| Crystal | Symmetry | Case | Method | Remark | Result | measured |
|---|---|---|---|---|---|---|
| Mg4S2SeTe | Cmmm | - | LAK | doubtful: it includes the strain energy of another functional's geometry | formation energy from the elements -1.2 eV atom⁻¹ | - |
| Lu3Co6Ge2 | Im-3m | - | PBE | - | a-axis length 8.715 Å | - |
| orthorhombic K2Sr3La2O7 | #71 | uniaxially strained by -1.2% along [100] | PET-OMAD-S (machine-learned potential) | - | E(ε) − E(0) 1.631 meV/atom; uniaxial normal stress (compression negative) -2.438 GPa | - |
| Zr3W2Si3 | P63/mcm | +5.4% shear strain between [11-20] and [1-100] | PBEsol | - | D(E) averaged from about 0.4 eV below to about 0.4 eV above E_F 0.523 states/eV per atom; E(ε) − E(0) 12.37 meV/atom; shear stress 4.667 GPa | - |
| Ge2BiSb3Te8 | Pm | -2.4% biaxial strain in the (001) plane, other dimensions held | PBEsol | doubtful: the gap is so narrow that the bands may be crossed or inverted | calculated minimum direct energy gap 0.063 eV | - |
| As4S3Se3 | - | nanosheet | vdW-DF2 | - | electron affinity 5.3 eV | - |
| SbBr3 | C2/m | -2.4% uniaxial strain along [100] | PET-MAD-S 1.6+D3(BJ) (machine-learned potential) | - | lowest zone-center optical phonon frequency (negative if imaginary) -37.23 1/cm | - |
| cubic TiPtSi | #216 | (001) in-plane biaxial strain of -2.4% | PBE | - | E(ε) − E(0) 12.60 meV/atom; average in-plane normal stress (+ tensile, − compressive) -4.911 GPa | - |
| GeSi3 | P3m1 | - | GFN1-xTB (tight binding) | - | elastic constant C44 32.02 GPa | - |
| hexagonal CoCu | #194 | - | MACE-MPA-0 (machine-learned potential) | - | atomic volume 11 A^3/atom | - |
| tetragonal CaCdSn2 | #123 | (001) in-plane biaxial strain of +1.2% | PBE | - | D(E) averaged from about 0.2 eV below to about 0.2 eV above E_F 0.412 states/eV per atom; E(ε) − E(0) 1.280 meV/atom; average in-plane normal stress (+ tensile, − compressive) 0.846 GPa | - |
| TiS | Fm-3m | - | PBE | - | formation energy from the elements -1.2 eV atom⁻¹ | TiS (P63/mmc): formation enthalpy = -65 kcal/mol (298 K) |
| monoclinic Mg2SSe | #8 | - | PET-OMAD-S (machine-learned potential) | - | formation energy from the elements -1.3 eV atom⁻¹ | - |
| Sn3C2Ge | I-4m2 | - | RPBE | - | calculated bandgap 0.0 eV | - |
| tetragonal LaYSc2O6 | #123 | - | PBEsol | - | electron effective mass m* 0.60 m_e | - |
| YMoSe3 | P3m1 | +1.2% biaxial strain in the (0001) plane | PBE+D3(BJ) | - | D(E) averaged from about 0.2 eV below to about 0.2 eV above E_F 0.545 states/eV per atom; spin polarisation near the Fermi level -6.10 %; maximum local spin moment 1.184 Bohr magnetons; E(ε) − E(0) 1.866 meV/atom; average in-plane normal stress (+ tensile, − compressive) 0.773 GPa | - |
| rhombohedral ZnHfO3 | #161 | (11-20) in-plane biaxial strain of +2% | PBE | - | atomic volume 12 A^3/atom | - |
| tetragonal bismuthyl bromide | #129 | - | PBE+D3(BJ) | - | electron effective mass m* 0.39 m_e | - |
| orthorhombic InAgS | #47 | under 15 GPa | PBEsol | - | D(E) averaged from about 0.4 eV below to about 0.4 eV above E_F 0.329 states/eV per atom | - |
| O3-lithium nickelate | - | (0001) in-plane biaxial strain of +0.8% | PBEsol | - | D(E) averaged from about 0.2 eV below to about 0.2 eV above E_F 0.589 states/eV per atom; average band velocity magnitude at E_F 1.619 10⁵ m/s; spin polarisation near the Fermi level 99.86 %; maximum local spin moment 0.736 Bohr magnetons; E(ε) − E(0) 0.953 meV/atom; average in-plane normal stress (+ tensile, − compressive) 2.674 GPa | - |
| hexagonal In4Se3S | #187 | - | LDA | doubtful: it includes the strain energy of another functional's geometry | E − E(P3m1 order, 17% unlike pairs) 0.012 meV/atom | - |
| tetragonal ZrTaCN | #123 | uniaxially strained by +0.8% along [001] | r2SCAN | - | a-axis length 3.184 Å; lattice parameter c 4.612 Å; volumetric mass density 10.59 g/cm^3; average distance from each atom to its closest neighbor 2.251 Å; shortest bond length from C to its first coordination sphere 2.251 Å; longest C bond length in the first coordination shell 2.306 Å | - |
| orthorhombic LaAlO3 (lanthanum aluminum oxide) | #74 | (001) in-plane biaxial strain of +1.2% | PBEsol | - | electron effective mass m* 0.64 m_e | - |
| Pb3Hf2TiO9 | Pm | - | LDA+U | - | electron effective mass m* 1.52 m_e | - |
| rhombohedral Zn2SSe | #160 | - | Stillinger-Weber (force field) | without LO-TO splitting | ω_max(Γ) 446 1/cm | - |
| tetragonal IrCoNiSi6 | #107 | - | PBEsol | - | atomic volume 14 A^3/atom | - |
| Pt4Pd2GeSi2 | Immm | - | PET-OMat-S (machine-learned potential) | - | lowest zone-center optical phonon frequency (negative if imaginary) 62.43 1/cm | - |
| tetragonal SrCaTa2O6 | #123 | under 8 GPa | PBEsol | doubtful | D(E) averaged from about 0.2 eV below to about 0.2 eV above E_F 0.223 states/eV per atom | - |
| orthorhombic Ru3Pt | #44 | - | PBEsol | - | atomic volume 14 A^3/atom | - |
| ε-indium monoselenide | #187 | - | PBE+D3(BJ) | - | atomic volume 29 A^3/atom | - |
| rhombohedral ZnSiN2 (zinc silicon nitride) | #160 | in the ZnGeN2 lattice | MACE-MPA-0 (machine-learned potential) | without LO-TO splitting | ω_max(Γ) 878 1/cm | - |
| tetragonal Li2TiWO6 | #83 | - | WC | doubtful | direction-averaged hole mass m_h (harmonic mean) 1.803 m_e | - |